DFT results

At the r2SCAN level, an O atom (bonded to 2 In and 1 Zn; 3.47 Å from the defect) at interstitial H (charge +1; as a hydroxyl; nearest metals Ga at 2.4 Å, Ga at 2.7 Å, Zn at 2.7 Å, Ga at 2.8 Å and Ga at 3.2 Å) in InGaZnO$_{4}$ in the amorphous phase (remark: not checked against measurements; a learned potential made the glass; includes a lasting rearrangement of the glass; without the cell's charged background, about 0.2 eV higher per unit of positive charge; with the core hole its sign may differ) shows an initial-state O 1s binding-energy shift (relative to its element's mean in the defect-free film) of -0.54 eV and an initial-state O 1s binding-energy shift (relative to the same atom without the defect) of 0.12 eV.